## Re(0001)/InTaO4(−111) (wolframite type)
r2SCAN+rVV10 results
interfacial spacing d: 1.78 Å

## Al(001)/V-ended V2AlC(0001) (211 MAX type)
r2SCAN+rVV10 results
interfacial spacing d: 2.09 Å